Simulation summary

With PET-OMat-S+D3(BJ) (machine-learned potential), we obtain for a neutral Sb vacancy in Sb2Te3 (space group R-3m) (35-atom cell, Sb-rich) a defect formation enthalpy ΔH$_f$ of 1.2 eV.
With LAK, we obtain for the (100) surface of In3AsSb2 (space group I-4m2) (9.1 Å film) (remark: doubtful: it includes the strain energy of another functional's geometry) a specific surface energy of 0.4 J m⁻².
Calculations on HfTiN(010) surface (space group No. 65) (thickness t = 15.1 Å) with PBEsol yield a work function φ of 3.1 eV.
With r²SCAN, we obtain for a neutral Al vacancy (site 6 of 6) in GaAl6As5Sb2 (space group Cm) (42-atom cell) an average outward displacement of the defect's nearest neighbors of -0.057 Å and a maximum host-atom displacement of 0.230 Å.